First-principles data

MoReS$_2$Se$_2$ in P$\bar{6}$m2, #187
functional: r2SCAN
average DOS within approximately ±0.2 eV of the Fermi level: 0.382 states/eV per atom

epsilon-InSe in P-6m2
functional: LDA
volume per atom: 28.2 Å^3/atom

Hf4AlGa in P4/nbm
functional: LDA (VWN)
average DOS within approximately ±0.4 eV of the Fermi level: 0.992 states/eV per atom

InW$_3$ in Fm$\bar{3}$m, #225
functional: PET-MAD-S 1.6 (machine-learned potential)
K$_0$: 244 GPa

RuIr in R$\bar{3}$m, #166
functional: r2SCAN
average DOS within approximately ±0.2 eV of the Fermi level: 0.855 states/eV per atom
average Fermi velocity: 7.288 10⁵ m/s

ordered SrZr$_{0.5}$Ti$_{0.5}$O$_3$ in P4/mmm, #123
functional: PBEsol
volume per atom: 13.0 Å^3/atom

In$_5$C$_3$N in P6$_3$mc, #186
functional: PBEsol
D$_{calc}$: 6.974 g/cm³
mean NN distance: 2.189 Å
cell parameter a: 3.691 Å
unit-cell parameter c: 25.19 Å
mean distance between the In site and its first-shell neighbors: 2.220 Å

SiGe in P63/mmc
functional: PBE
K$_0$: 71 GPa

Si2As2O in Cmc21, -1.5% biaxial strain in the (100) plane
functional: PET-OMat-S (machine-learned potential)
volume per atom: 20.4 Å^3/atom

B4N3P in P-6m2
functional: PBE0
calculated smallest valence-to-conduction band gap at the same k-point: 0.977 eV

LaTi$_2$SbO$_6$ in Cm, #8
functional: PBE
average DOS within approximately ±0.2 eV of the Fermi level: 0.125 states/eV per atom

ordered MnGa$_{0.5}$Al$_{0.5}$ in Pmmm, #47
functional: PBE
magnetic moment: 1.21 μB per atom